Relaxed structures from a DFT study of Ni at the Σ17 (410)[001] symmetric tilt grain boundary in fcc Cu

They can include metastable forms and reference structures, such as a clean host or a free molecule. Learned potentials proposed many of the starting structures, and made any amorphous part.

A slab (Cu161Ni), relaxed in r2SCAN with the first 27 atoms held:
162
Lattice="5.3635 -7.3714 0 5.3635 7.3714 0 0 0 35.94" pbc="T T F"
Cu 3.577 -2.036 16.774
Cu 7.152 -2.036 16.774
Cu 5.364 5.335 16.774
Cu 1.789 -0.191 17.088
Cu 5.364 -0.191 17.088
Cu 8.94 -0.191 17.088
Cu 5.364 -5.777 17.466
Cu 3.577 1.594 17.466
Cu 7.152 1.594 17.466
Cu 3.577 -4.198 18.611
Cu 7.152 -4.198 18.611
Cu 1.789 -2.352 18.621
Cu 5.364 -2.352 18.621
Cu 8.94 -2.352 18.621
Cu 3.577 -0.542 18.62
Cu 7.152 -0.542 18.62
Cu 5.364 3.173 18.611
Cu 5.364 6.829 18.62
Cu 5.364 -5.769 19.77
Cu 3.577 1.602 19.77
Cu 7.152 1.602 19.77
Cu 1.789 -0.186 20.148
Cu 5.364 -0.186 20.148
Cu 8.94 -0.186 20.148
Cu 3.577 -2.028 20.471
Cu 7.152 -2.028 20.471
Cu 5.364 5.343 20.471
Cu 5.374 -6.651 6.474
Cu 3.586 0.72 6.474
Cu 7.162 0.72 6.474
Cu 1.798 2.408 6.862
Cu 5.374 2.407 6.862
Cu 8.95 2.408 6.862
Cu 5.373 -3.244 7.257
Cu 3.586 4.127 7.257
Cu 7.161 4.127 7.257
Cu 3.586 -1.518 7.618
Cu 7.162 -1.518 7.619
Cu 5.374 5.853 7.619
Cu 1.798 0.188 8.033
Cu 5.374 0.187 8.033
Cu 8.949 0.187 8.033
Cu 5.374 -5.396 8.531
Cu 3.586 1.976 8.531
Cu 7.161 1.975 8.531
Cu 3.586 -3.642 8.948
Cu 7.162 -3.642 8.948
Cu 5.374 3.729 8.948
Cu 1.799 -1.917 9.367
Cu 5.375 -1.917 9.367
Cu 8.951 -1.917 9.367
Cu 3.586 -0.196 9.806
Cu 7.162 -0.197 9.807
Cu 5.374 7.175 9.806
Cu 1.798 1.533 10.245
Cu 5.374 1.532 10.245
Cu 8.949 1.532 10.245
Cu 5.374 -4.103 10.679
Cu 3.586 3.269 10.679
Cu 7.162 3.269 10.679
Cu 3.585 -2.37 11.111
Cu 7.161 -2.37 11.111
Cu 5.374 5.001 11.111
Cu 1.796 -0.637 11.544
Cu 5.372 -0.637 11.544
Cu 8.948 -0.637 11.544
Cu 5.371 -6.271 11.99
Cu 3.583 1.1 11.99
Cu 7.158 1.1 11.99
Cu 3.583 -4.541 12.421
Cu 7.158 -4.541 12.421
Cu 5.37 2.831 12.421
Cu 5.369 -2.813 12.842
Cu 3.581 4.558 12.842
Cu 7.157 4.558 12.843
Cu 3.58 -1.082 13.274
Cu 7.156 -1.081 13.274
Cu 5.368 6.29 13.274
Cu 1.792 0.662 13.716
Cu 5.367 0.662 13.716
Cu 8.943 0.662 13.716
Cu 5.368 -4.96 14.171
Cu 3.579 2.411 14.171
Cu 7.155 2.411 14.172
Cu 3.579 -3.241 14.591
Cu 7.154 -3.241 14.59
Cu 5.366 4.13 14.591
Cu 1.791 -1.539 15.008
Cu 5.366 -1.539 15.008
Cu 8.942 -1.539 15.008
Cu 5.366 -7.165 15.417
Cu 3.578 0.206 15.417
Cu 7.154 0.206 15.417
Cu 1.79 2.017 15.879
Cu 5.365 2.017 15.878
Cu 8.941 2.017 15.878
Cu 5.365 -3.649 16.419
Cu 3.577 3.722 16.419
Cu 7.153 3.723 16.419
Cu 5.364 -3.642 20.82
Cu 3.576 3.73 20.82
Cu 7.152 3.729 20.823
Cu 1.789 2.025 21.355
Cu 5.365 2.026 21.355
Cu 8.94 2.026 21.355
Cu 5.364 -7.158 21.819
Cu 3.577 0.213 21.819
Cu 7.152 0.213 21.819
Cu 1.789 -1.532 22.237
Cu 5.365 -1.532 22.237
Cu 8.94 -1.532 22.237
Cu 3.578 -3.232 22.648
Cu 7.152 -3.233 22.648
Cu 5.363 4.139 22.648
Cu 5.365 -4.949 23.061
Cu 3.578 2.421 23.062
Cu 7.153 2.42 23.067
Cu 1.791 0.675 23.512
Cu 5.369 0.673 23.514
Cu 8.941 0.673 23.514
Cu 3.582 -1.071 23.968
Cu 7.156 -1.072 23.968
Cu 5.365 6.3 23.968
Cu 5.37 -2.803 24.405
Cu 3.579 4.568 24.405
Cu 7.157 4.567 24.401
Cu 3.581 -4.526 24.813
Cu 7.157 -4.522 24.815
Cu 5.37 2.845 24.813
Cu 5.369 -6.254 25.238
Cu 3.582 1.118 25.238
Cu 7.158 1.108 25.252
Cu 1.794 -0.626 25.686
Cu 5.376 -0.624 25.696
Cu 8.939 -0.624 25.696
Cu 3.582 -2.363 26.136
Cu 7.158 -2.351 26.145
Cu 5.37 5.009 26.136
Cu 5.37 -4.085 26.57
Cu 3.583 3.287 26.57
Cu 7.157 3.291 26.565
Cu 1.794 1.571 26.975
Cu 5.376 1.564 26.971
Cu 8.937 1.564 26.972
Cu 3.578 -0.181 27.388
Ni 7.156 -0.183 27.404
Cu 5.373 7.192 27.388
Cu 1.793 -1.976 27.898
Cu 5.376 -1.967 27.886
Cu 8.938 -1.966 27.887
Cu 3.583 -3.683 28.311
Cu 7.158 -3.688 28.317
Cu 5.368 3.689 28.311
Cu 5.366 -5.412 28.672
Cu 3.584 1.959 28.671
Cu 7.156 1.954 28.659
Cu 5.374 0.246 29.044
Cu 8.94 0.246 29.045
Cu 1.794 0.251 29.064
Cu 3.585 -1.434 29.442
Cu 7.156 -1.43 29.437
Cu 5.366 5.938 29.443

A slab (Cu161Ni), relaxed in r2SCAN with the first 27 atoms held:
162
Lattice="5.3635 -7.3714 0 5.3635 7.3714 0 0 0 35.94" pbc="T T F"
Cu 3.577 -2.036 16.774
Cu 7.152 -2.036 16.774
Cu 5.364 5.335 16.774
Cu 1.789 -0.191 17.088
Cu 5.364 -0.191 17.088
Cu 8.94 -0.191 17.088
Cu 5.364 -5.777 17.466
Cu 3.577 1.594 17.466
Cu 7.152 1.594 17.466
Cu 3.577 -4.198 18.611
Cu 7.152 -4.198 18.611
Cu 1.789 -2.352 18.621
Cu 5.364 -2.352 18.621
Cu 8.94 -2.352 18.621
Cu 3.577 -0.542 18.62
Cu 7.152 -0.542 18.62
Cu 5.364 3.173 18.611
Cu 5.364 6.829 18.62
Cu 5.364 -5.769 19.77
Cu 3.577 1.602 19.77
Cu 7.152 1.602 19.77
Cu 1.789 -0.186 20.148
Cu 5.364 -0.186 20.148
Cu 8.94 -0.186 20.148
Cu 3.577 -2.028 20.471
Cu 7.152 -2.028 20.471
Cu 5.364 5.343 20.471
Cu 5.376 -6.661 6.485
Cu 3.583 0.711 6.485
Cu 7.16 0.711 6.488
Cu 1.797 2.401 6.887
Cu 5.368 2.403 6.871
Cu 8.954 2.402 6.872
Cu 5.382 -3.255 7.279
Cu 3.574 4.117 7.278
Cu 7.161 4.12 7.261
Cu 3.591 -1.529 7.624
Cu 7.16 -1.531 7.639
Cu 5.369 5.842 7.624
Cu 1.798 0.173 8.039
Cu 5.371 0.184 8.044
Cu 8.948 0.183 8.044
Cu 5.381 -5.397 8.543
Cu 3.576 1.975 8.542
Cu 7.16 1.972 8.537
Ni 7.16 -3.643 8.95
Cu 3.585 -3.648 8.954
Cu 5.373 3.725 8.953
Cu 1.8 -1.924 9.373
Cu 5.383 -1.929 9.375
Cu 8.941 -1.929 9.373
Cu 3.586 -0.203 9.809
Cu 7.16 -0.197 9.812
Cu 5.373 7.167 9.808
Cu 1.798 1.538 10.244
Cu 8.95 1.53 10.25
Cu 5.37 1.531 10.25
Cu 5.383 -4.101 10.675
Cu 3.576 3.27 10.674
Cu 7.161 3.266 10.682
Cu 3.587 -2.372 11.114
Cu 7.162 -2.376 11.105
Cu 5.372 4.998 11.113
Cu 1.796 -0.636 11.544
Cu 5.372 -0.639 11.545
Cu 8.947 -0.638 11.545
Cu 5.372 -6.27 11.989
Cu 3.582 1.1 11.989
Cu 7.158 1.1 11.993
Cu 3.585 -4.54 12.42
Cu 7.159 -4.541 12.422
Cu 5.367 2.832 12.42
Cu 5.372 -2.814 12.842
Cu 3.58 4.558 12.842
Cu 7.157 4.558 12.843
Cu 3.581 -1.082 13.274
Cu 7.156 -1.082 13.273
Cu 5.368 6.29 13.274
Cu 1.792 0.662 13.717
Cu 5.366 0.662 13.716
Cu 8.944 0.662 13.716
Cu 5.368 -4.961 14.171
Cu 3.579 2.41 14.172
Cu 7.155 2.411 14.171
Cu 3.579 -3.241 14.59
Cu 7.154 -3.241 14.591
Cu 5.365 4.13 14.59
Cu 1.79 -1.539 15.007
Cu 5.366 -1.539 15.007
Cu 8.941 -1.539 15.007
Cu 5.366 -7.166 15.418
Cu 3.578 0.205 15.418
Cu 7.154 0.206 15.417
Cu 1.79 2.018 15.879
Cu 5.365 2.017 15.877
Cu 8.941 2.017 15.878
Cu 5.365 -3.649 16.42
Cu 3.578 3.722 16.42
Cu 7.153 3.722 16.419
Cu 5.365 -3.642 20.82
Cu 3.576 3.729 20.82
Cu 7.152 3.729 20.82
Cu 1.789 2.025 21.355
Cu 5.365 2.025 21.355
Cu 8.941 2.025 21.355
Cu 5.365 -7.159 21.819
Cu 3.577 0.213 21.819
Cu 7.153 0.213 21.819
Cu 1.789 -1.532 22.235
Cu 5.365 -1.532 22.236
Cu 8.94 -1.532 22.236
Cu 3.576 -3.234 22.647
Cu 7.152 -3.234 22.648
Cu 5.364 4.138 22.647
Cu 5.365 -4.951 23.063
Cu 3.577 2.421 23.063
Cu 7.153 2.421 23.062
Cu 1.791 0.673 23.514
Cu 5.367 0.673 23.514
Cu 8.942 0.673 23.514
Cu 3.579 -1.073 23.966
Cu 7.155 -1.073 23.967
Cu 5.367 6.299 23.966
Cu 5.368 -2.805 24.403
Cu 3.581 4.567 24.402
Cu 7.156 4.567 24.403
Cu 3.582 -4.525 24.815
Cu 7.157 -4.526 24.815
Cu 5.37 2.846 24.815
Cu 5.369 -6.253 25.242
Cu 3.582 1.118 25.242
Cu 7.157 1.118 25.242
Cu 1.794 -0.625 25.691
Cu 5.37 -0.625 25.691
Cu 8.945 -0.625 25.691
Cu 3.582 -2.361 26.14
Cu 7.158 -2.361 26.14
Cu 5.37 5.011 26.14
Cu 5.37 -4.079 26.572
Cu 3.583 3.292 26.572
Cu 7.158 3.292 26.572
Cu 1.794 1.574 26.98
Cu 5.369 1.574 26.98
Cu 8.945 1.574 26.98
Cu 3.582 -0.178 27.396
Cu 7.157 -0.178 27.396
Cu 5.369 7.194 27.396
Cu 1.794 -1.97 27.902
Cu 5.369 -1.97 27.902
Cu 8.945 -1.97 27.902
Cu 3.582 -3.679 28.322
Cu 7.158 -3.679 28.322
Cu 5.37 3.693 28.322
Cu 5.369 -5.403 28.678
Cu 3.581 1.968 28.678
Cu 7.157 1.968 28.678
Cu 1.794 0.254 29.067
Cu 5.37 0.254 29.067
Cu 8.946 0.254 29.067
Cu 3.582 -1.431 29.455
Cu 7.157 -1.432 29.455
Cu 5.369 5.94 29.455

A slab (Cu161Ni), relaxed in r2SCAN with the first 27 atoms held:
162
Lattice="5.3635 -7.3714 0 5.3635 7.3714 0 0 0 35.94" pbc="T T F"
Cu 3.577 -2.036 16.774
Cu 7.152 -2.036 16.774
Cu 5.364 5.335 16.774
Cu 1.789 -0.191 17.088
Cu 5.364 -0.191 17.088
Cu 8.94 -0.191 17.088
Cu 5.364 -5.777 17.466
Cu 3.577 1.594 17.466
Cu 7.152 1.594 17.466
Cu 3.577 -4.198 18.611
Cu 7.152 -4.198 18.611
Cu 1.789 -2.352 18.621
Cu 5.364 -2.352 18.621
Cu 8.94 -2.352 18.621
Cu 3.577 -0.542 18.62
Cu 7.152 -0.542 18.62
Cu 5.364 3.173 18.611
Cu 5.364 6.829 18.62
Cu 5.364 -5.769 19.77
Cu 3.577 1.602 19.77
Cu 7.152 1.602 19.77
Cu 1.789 -0.186 20.148
Cu 5.364 -0.186 20.148
Cu 8.94 -0.186 20.148
Cu 3.577 -2.028 20.471
Cu 7.152 -2.028 20.471
Cu 5.364 5.343 20.471
Cu 5.374 -6.651 6.474
Cu 3.586 0.721 6.474
Cu 7.162 0.72 6.474
Cu 1.798 2.408 6.862
Cu 5.374 2.408 6.862
Cu 8.95 2.408 6.862
Cu 5.373 -3.244 7.257
Cu 3.586 4.128 7.257
Cu 7.161 4.128 7.257
Cu 3.586 -1.518 7.619
Cu 7.162 -1.518 7.619
Cu 5.374 5.854 7.618
Cu 1.798 0.188 8.033
Cu 5.373 0.188 8.033
Cu 8.949 0.188 8.033
Cu 5.374 -5.395 8.531
Cu 3.586 1.976 8.531
Cu 7.161 1.976 8.531
Cu 3.586 -3.642 8.948
Cu 7.162 -3.642 8.948
Cu 5.374 3.73 8.948
Cu 1.799 -1.917 9.367
Cu 5.375 -1.917 9.367
Cu 8.95 -1.917 9.367
Cu 3.586 -0.196 9.806
Cu 7.162 -0.196 9.806
Cu 5.374 7.175 9.806
Cu 1.798 1.533 10.245
Cu 5.374 1.533 10.245
Cu 8.949 1.533 10.245
Cu 5.374 -4.102 10.678
Cu 3.586 3.269 10.679
Cu 7.162 3.269 10.679
Cu 3.586 -2.37 11.111
Cu 7.161 -2.37 11.111
Cu 5.373 5.002 11.111
Cu 1.796 -0.636 11.544
Cu 5.372 -0.636 11.544
Cu 8.948 -0.637 11.544
Cu 5.371 -6.271 11.99
Cu 3.583 1.101 11.99
Cu 7.159 1.101 11.99
Cu 3.583 -4.54 12.421
Cu 7.158 -4.54 12.421
Cu 5.37 2.831 12.422
Cu 5.369 -2.813 12.842
Cu 3.581 4.559 12.842
Cu 7.157 4.559 12.842
Cu 3.58 -1.081 13.274
Cu 7.156 -1.081 13.274
Cu 5.368 6.29 13.274
Cu 1.792 0.662 13.716
Cu 5.367 0.662 13.716
Cu 8.943 0.662 13.716
Cu 5.367 -4.961 14.172
Cu 3.579 2.411 14.171
Cu 7.156 2.411 14.171
Cu 3.579 -3.241 14.59
Cu 7.154 -3.241 14.59
Cu 5.366 4.131 14.591
Cu 1.791 -1.538 15.008
Cu 5.366 -1.538 15.007
Cu 8.942 -1.538 15.008
Cu 5.366 -7.165 15.417
Cu 3.578 0.207 15.417
Cu 7.154 0.207 15.417
Cu 1.79 2.018 15.879
Cu 5.366 2.018 15.878
Cu 8.941 2.018 15.879
Cu 5.365 -3.649 16.419
Cu 3.577 3.722 16.419
Cu 7.153 3.723 16.419
Cu 5.364 -3.642 20.821
Cu 3.576 3.729 20.82
Cu 7.152 3.729 20.82
Cu 1.789 2.025 21.354
Cu 5.364 2.025 21.356
Cu 8.941 2.025 21.355
Cu 5.365 -7.159 21.818
Cu 3.576 0.213 21.819
Cu 7.153 0.213 21.819
Cu 1.79 -1.532 22.236
Cu 5.365 -1.532 22.238
Cu 8.94 -1.532 22.236
Cu 3.579 -3.234 22.648
Cu 7.151 -3.234 22.647
Cu 5.364 4.138 22.646
Cu 5.366 -4.95 23.062
Cu 3.575 2.422 23.064
Cu 7.156 2.423 23.064
Cu 1.79 0.675 23.512
Cu 5.367 0.674 23.511
Cu 8.944 0.675 23.513
Cu 3.581 -1.074 23.966
Cu 7.155 -1.073 23.966
Cu 5.367 6.3 23.967
Cu 5.37 -2.81 24.411
Cu 3.579 4.565 24.401
Cu 7.158 4.565 24.401
Cu 3.592 -4.523 24.82
Cu 7.148 -4.524 24.821
Cu 5.37 2.846 24.811
Cu 5.37 -6.247 25.244
Cu 3.579 1.118 25.237
Cu 7.159 1.118 25.237
Cu 1.795 -0.629 25.686
Cu 5.369 -0.623 25.684
Cu 8.945 -0.63 25.686
Cu 3.592 -2.37 26.135
Cu 7.149 -2.37 26.137
Cu 5.37 5.006 26.135
Ni 5.37 -4.084 26.569
Cu 3.582 3.289 26.565
Cu 7.158 3.287 26.565
Cu 1.786 1.575 26.97
Cu 5.369 1.573 26.971
Cu 8.952 1.574 26.968
Cu 3.579 -0.179 27.387
Cu 7.158 -0.179 27.386
Cu 5.37 7.184 27.387
Cu 1.795 -1.978 27.894
Cu 5.368 -1.983 27.886
Cu 8.943 -1.978 27.895
Cu 3.592 -3.683 28.296
Cu 7.147 -3.683 28.298
Cu 5.37 3.687 28.316
Cu 5.368 -5.406 28.652
Cu 3.577 1.967 28.668
Cu 7.161 1.966 28.667
Cu 1.79 0.249 29.056
Cu 5.369 0.25 29.051
Cu 8.949 0.248 29.055
Cu 3.583 -1.436 29.441
Cu 7.154 -1.435 29.441
Cu 5.37 5.935 29.445

A slab (Cu161Ni), relaxed in r2SCAN with the first 27 atoms held:
162
Lattice="5.3635 -7.3714 0 5.3635 7.3714 0 0 0 35.94" pbc="T T F"
Cu 3.577 -2.036 16.774
Cu 7.152 -2.036 16.774
Cu 5.364 5.335 16.774
Cu 1.789 -0.191 17.088
Cu 5.364 -0.191 17.088
Cu 8.94 -0.191 17.088
Cu 5.364 -5.777 17.466
Cu 3.577 1.594 17.466
Cu 7.152 1.594 17.466
Cu 3.577 -4.198 18.611
Cu 7.152 -4.198 18.611
Cu 1.789 -2.352 18.621
Cu 5.364 -2.352 18.621
Cu 8.94 -2.352 18.621
Cu 3.577 -0.542 18.62
Cu 7.152 -0.542 18.62
Cu 5.364 3.173 18.611
Cu 5.364 6.829 18.62
Cu 5.364 -5.769 19.77
Cu 3.577 1.602 19.77
Cu 7.152 1.602 19.77
Cu 1.789 -0.186 20.148
Cu 5.364 -0.186 20.148
Cu 8.94 -0.186 20.148
Cu 3.577 -2.028 20.471
Cu 7.152 -2.028 20.471
Cu 5.364 5.343 20.471
Cu 5.358 -6.66 6.49
Cu 3.6 0.71 6.49
Cu 7.16 0.722 6.478
Cu 1.798 2.397 6.869
Cu 5.376 2.407 6.872
Cu 8.944 2.407 6.872
Cu 5.38 -3.248 7.266
Cu 3.576 4.125 7.266
Cu 7.16 4.125 7.271
Cu 3.595 -1.522 7.631
Cu 7.16 -1.514 7.647
Cu 5.364 5.85 7.629
Cu 1.797 0.18 8.035
Cu 5.386 0.189 8.057
Cu 8.934 0.189 8.056
Cu 5.371 -5.399 8.539
Cu 3.586 1.972 8.539
Cu 7.16 1.963 8.545
Cu 7.161 -3.65 8.956
Cu 3.587 -3.644 8.956
Cu 5.37 3.728 8.956
Cu 1.798 -1.918 9.373
Cu 5.383 -1.914 9.379
Cu 8.94 -1.913 9.377
Cu 3.586 -0.199 9.811
Ni 7.16 -0.203 9.818
Cu 5.372 7.173 9.81
Cu 1.798 1.528 10.25
Cu 5.38 1.524 10.25
Cu 8.941 1.524 10.248
Cu 5.373 -4.106 10.683
Cu 3.587 3.266 10.684
Cu 7.161 3.27 10.682
Cu 3.587 -2.37 11.114
Cu 7.161 -2.362 11.109
Cu 5.37 5.002 11.114
Cu 1.796 -0.637 11.547
Cu 5.379 -0.635 11.541
Cu 8.939 -0.635 11.539
Cu 5.369 -6.273 11.991
Cu 3.584 1.099 11.992
Cu 7.159 1.094 11.98
Cu 3.582 -4.54 12.421
Cu 7.158 -4.538 12.422
Cu 5.371 2.831 12.422
Cu 5.37 -2.811 12.843
Cu 3.58 4.56 12.843
Cu 7.157 4.559 12.842
Cu 3.582 -1.08 13.274
Cu 7.156 -1.081 13.276
Cu 5.365 6.292 13.274
Cu 1.791 0.662 13.716
Cu 5.37 0.661 13.716
Cu 8.941 0.662 13.716
Cu 5.366 -4.96 14.171
Cu 3.58 2.41 14.171
Cu 7.155 2.41 14.168
Cu 3.578 -3.241 14.591
Cu 7.154 -3.241 14.591
Cu 5.366 4.131 14.591
Cu 1.79 -1.539 15.007
Cu 5.366 -1.539 15.008
Cu 8.942 -1.539 15.008
Cu 5.365 -7.165 15.417
Cu 3.578 0.206 15.417
Cu 7.154 0.206 15.418
Cu 1.79 2.017 15.878
Cu 5.366 2.018 15.878
Cu 8.941 2.018 15.879
Cu 5.365 -3.649 16.42
Cu 3.577 3.722 16.419
Cu 7.153 3.722 16.419
Cu 5.365 -3.642 20.82
Cu 3.576 3.729 20.821
Cu 7.152 3.73 20.82
Cu 1.789 2.025 21.355
Cu 5.365 2.025 21.355
Cu 8.941 2.025 21.355
Cu 5.365 -7.158 21.819
Cu 3.577 0.213 21.819
Cu 7.153 0.213 21.819
Cu 1.789 -1.532 22.235
Cu 5.365 -1.532 22.236
Cu 8.94 -1.532 22.236
Cu 3.577 -3.234 22.648
Cu 7.152 -3.234 22.648
Cu 5.364 4.138 22.648
Cu 5.365 -4.95 23.063
Cu 3.577 2.421 23.063
Cu 7.153 2.421 23.063
Cu 1.791 0.673 23.514
Cu 5.366 0.673 23.514
Cu 8.942 0.673 23.514
Cu 3.579 -1.073 23.966
Cu 7.155 -1.072 23.967
Cu 5.367 6.299 23.967
Cu 5.368 -2.804 24.403
Cu 3.581 4.567 24.403
Cu 7.156 4.567 24.402
Cu 3.582 -4.526 24.815
Cu 7.157 -4.526 24.815
Cu 5.369 2.846 24.815
Cu 5.37 -6.253 25.242
Cu 3.582 1.118 25.242
Cu 7.158 1.119 25.242
Cu 1.794 -0.625 25.691
Cu 5.37 -0.625 25.691
Cu 8.946 -0.625 25.691
Cu 3.582 -2.361 26.14
Cu 7.158 -2.361 26.14
Cu 5.37 5.011 26.14
Cu 5.37 -4.079 26.572
Cu 3.583 3.292 26.572
Cu 7.158 3.292 26.572
Cu 1.794 1.574 26.98
Cu 5.369 1.574 26.98
Cu 8.945 1.574 26.98
Cu 3.582 -0.178 27.396
Cu 7.157 -0.178 27.396
Cu 5.37 7.194 27.396
Cu 1.794 -1.97 27.902
Cu 5.369 -1.97 27.902
Cu 8.945 -1.97 27.902
Cu 3.582 -3.679 28.322
Cu 7.158 -3.679 28.322
Cu 5.37 3.693 28.322
Cu 5.369 -5.403 28.678
Cu 3.581 1.968 28.678
Cu 7.157 1.968 28.678
Cu 1.794 0.255 29.067
Cu 5.37 0.255 29.067
Cu 8.945 0.255 29.067
Cu 3.582 -1.431 29.455
Cu 7.157 -1.431 29.455
Cu 5.369 5.94 29.455

A slab (Cu161Ni), relaxed in r2SCAN with the first 27 atoms held:
162
Lattice="5.3635 -7.3714 0 5.3635 7.3714 0 0 0 35.94" pbc="T T F"
Cu 3.577 -2.036 16.774
Cu 7.152 -2.036 16.774
Cu 5.364 5.335 16.774
Cu 1.789 -0.191 17.088
Cu 5.364 -0.191 17.088
Cu 8.94 -0.191 17.088
Cu 5.364 -5.777 17.466
Cu 3.577 1.594 17.466
Cu 7.152 1.594 17.466
Cu 3.577 -4.198 18.611
Cu 7.152 -4.198 18.611
Cu 1.789 -2.352 18.621
Cu 5.364 -2.352 18.621
Cu 8.94 -2.352 18.621
Cu 3.577 -0.542 18.62
Cu 7.152 -0.542 18.62
Cu 5.364 3.173 18.611
Cu 5.364 6.829 18.62
Cu 5.364 -5.769 19.77
Cu 3.577 1.602 19.77
Cu 7.152 1.602 19.77
Cu 1.789 -0.186 20.148
Cu 5.364 -0.186 20.148
Cu 8.94 -0.186 20.148
Cu 3.577 -2.028 20.471
Cu 7.152 -2.028 20.471
Cu 5.364 5.343 20.471
Cu 5.374 -6.651 6.473
Cu 3.586 0.72 6.474
Cu 7.162 0.72 6.473
Cu 1.798 2.408 6.862
Cu 5.374 2.408 6.862
Cu 8.95 2.408 6.861
Cu 5.373 -3.244 7.256
Cu 3.586 4.127 7.256
Cu 7.161 4.127 7.256
Cu 3.586 -1.518 7.618
Cu 7.162 -1.518 7.618
Cu 5.374 5.853 7.618
Cu 1.798 0.188 8.033
Cu 5.373 0.187 8.033
Cu 8.949 0.188 8.033
Cu 5.373 -5.395 8.531
Cu 3.586 1.976 8.531
Cu 7.161 1.976 8.531
Cu 3.586 -3.642 8.948
Cu 7.161 -3.642 8.948
Cu 5.374 3.729 8.948
Cu 1.799 -1.917 9.367
Cu 5.375 -1.917 9.367
Cu 8.951 -1.917 9.367
Cu 3.586 -0.196 9.806
Cu 7.162 -0.196 9.806
Cu 5.374 7.175 9.806
Cu 1.798 1.533 10.245
Cu 5.374 1.532 10.245
Cu 8.949 1.533 10.245
Cu 5.374 -4.102 10.679
Cu 3.586 3.269 10.679
Cu 7.162 3.269 10.679
Cu 3.586 -2.37 11.11
Cu 7.161 -2.37 11.111
Cu 5.373 5.001 11.111
Cu 1.796 -0.637 11.544
Cu 5.372 -0.637 11.544
Cu 8.948 -0.637 11.544
Cu 5.371 -6.271 11.99
Cu 3.583 1.1 11.99
Cu 7.159 1.1 11.99
Cu 3.583 -4.54 12.421
Cu 7.158 -4.54 12.421
Cu 5.37 2.831 12.421
Cu 5.369 -2.813 12.842
Cu 3.581 4.558 12.842
Cu 7.157 4.558 12.842
Cu 3.58 -1.081 13.274
Cu 7.156 -1.081 13.274
Cu 5.368 6.29 13.274
Cu 1.792 0.662 13.716
Cu 5.367 0.662 13.716
Cu 8.943 0.662 13.716
Cu 5.367 -4.961 14.172
Cu 3.58 2.411 14.171
Cu 7.155 2.411 14.171
Cu 3.579 -3.241 14.591
Cu 7.154 -3.241 14.591
Cu 5.366 4.131 14.59
Cu 1.791 -1.539 15.008
Cu 5.366 -1.539 15.008
Cu 8.942 -1.539 15.007
Cu 5.366 -7.165 15.417
Cu 3.578 0.206 15.417
Cu 7.154 0.206 15.417
Cu 1.79 2.017 15.878
Cu 5.365 2.018 15.878
Cu 8.941 2.017 15.878
Cu 5.365 -3.649 16.419
Cu 3.577 3.722 16.419
Cu 7.153 3.723 16.419
Cu 5.364 -3.642 20.821
Cu 3.576 3.73 20.821
Cu 7.152 3.73 20.82
Cu 1.789 2.025 21.354
Cu 5.365 2.026 21.355
Cu 8.941 2.025 21.354
Cu 5.365 -7.159 21.82
Cu 3.576 0.213 21.819
Cu 7.153 0.213 21.82
Cu 1.789 -1.533 22.235
Cu 5.365 -1.531 22.236
Cu 8.94 -1.532 22.235
Cu 3.577 -3.233 22.648
Cu 7.152 -3.233 22.648
Cu 5.364 4.137 22.647
Cu 5.366 -4.951 23.064
Cu 3.576 2.422 23.062
Cu 7.155 2.423 23.062
Cu 1.79 0.673 23.513
Cu 5.367 0.676 23.513
Cu 8.944 0.674 23.513
Cu 3.58 -1.072 23.967
Cu 7.156 -1.071 23.967
Cu 5.367 6.297 23.967
Cu 5.369 -2.803 24.402
Cu 3.579 4.567 24.405
Cu 7.157 4.567 24.404
Cu 3.585 -4.525 24.815
Cu 7.155 -4.526 24.815
Cu 5.37 2.848 24.814
Cu 5.369 -6.256 25.244
Cu 3.58 1.12 25.239
Cu 7.16 1.12 25.239
Cu 1.792 -0.628 25.69
Cu 5.37 -0.622 25.688
Cu 8.947 -0.628 25.69
Cu 3.586 -2.36 26.139
Cu 7.154 -2.359 26.14
Cu 5.37 5.007 26.144
Cu 5.37 -4.076 26.57
Cu 3.575 3.292 26.571
Cu 7.165 3.291 26.571
Cu 1.79 1.568 26.98
Cu 5.369 1.581 26.975
Cu 8.949 1.567 26.98
Cu 3.586 -0.182 27.386
Cu 7.151 -0.182 27.386
Cu 5.37 7.183 27.399
Cu 1.803 -1.982 27.908
Ni 5.368 -1.952 27.85
Cu 8.935 -1.979 27.907
Cu 3.617 -3.678 28.311
Cu 7.123 -3.675 28.311
Cu 5.369 3.69 28.319
Cu 5.37 -5.428 28.681
Cu 3.574 1.973 28.67
Cu 7.163 1.972 28.67
Cu 5.368 0.25 29.041
Cu 1.813 0.233 29.063
Cu 8.926 0.235 29.063
Cu 3.628 -1.46 29.432
Cu 7.11 -1.458 29.433
Cu 5.369 5.937 29.451
